Simulation summary

In2GaB2N5 (Cm) by PBEsol => computed smallest direct gap 1.024 eV